DFT results

ordered Sc0.125Al0.875N (space group Cm), vanadium substituting for aluminum, an ordered alloy, on the 2a site with 4 N neighbours at a mean 1.91 Å | DD-RSH-CAM (remark: less sure for a partly filled d or f shell; this method missed its lab check) | double donor level (+2/+1) above E_v 1.42 eV | double donor level (+2/+1) below E_c 4.58 eV | donor level (+1/0) above E_v 2.46 eV | donor level (+1/0) below E_c 3.55 eV | acceptor level (0/−1) above E_v 4.80 eV | acceptor level (0/−1) below E_c 1.21 eV
cubic CeO2, point defect Hf_Ce | DFT-HSE06 (remark: spin-orbit coupling matters here, and is left out; less sure for a partly filled d or f shell; r2SCAN misplaces the host's 4f levels; the host's gap may be too narrow) | triple donor level (+3/+2) above E_v 0.94 eV | triple donor level (+3/+2) below E_c 2.69 eV | transition level (+2/0) above E_v 1.50 eV | transition level (+2/0) below E_c 2.13 eV
cubic Y2O3, point defect Ni_Y, on the Y site with 6 O neighbours at a mean 2.28 Å, net spin 1 μB at charge -2 and 0 μB at charge -3, in a metastable form at charge -3 | DFT-r2SCAN (remark: it has rearranged away from the named sites; the host itself traps this carrier about as well; this method missed its lab check) | triple acceptor level (−2/−3) above E_v 4.52 eV | triple acceptor level (−2/−3) below E_c 0.15 eV
cubic BAs (space group F-43m), Er on B's site | DD-RSH-CAM (remark: not converged with the cell's size; 4f levels left out) | donor level (+1/0) above E_v 0.64 eV | donor level (+1/0) below E_c 1.15 eV